## ZrHfPbBaO6 (Pmmm, No. 47)
HSE03 results
remark: doubtful: it includes the strain energy of another functional's geometry
mixing enthalpy with respect to P4/mmm Ba2HfZrO6 and P4/mmm Pb2HfZrO6: 0.445 meV/atom